First-principles data

* tetragonal (P42/nmc) HfO2 with Ce on 12.5% of the cation sites, clamped to the polar phase's (001) plane at -2% biaxial strain, in its own lowest orientation, one quasi-random Hf28Ce4O64 cell: r2SCAN+rVV10 (remark: the tetragonal cell is distorted, and is tetragonal only on average; the cell is held, and may deform if free) effective polar phonon frequency 229 cm-1
* tetragonal (P42/nmc) HfO2 with Sc on 6.25% of the cation sites and V on 6.25% of the cation sites, stress-free, one quasi-random Hf28Sc2V2O64 cell: r2SCAN+rVV10 (remark: the tetragonal cell is distorted, and is tetragonal only on average; the cell is held, and may deform if free) effective polar phonon frequency 191 cm-1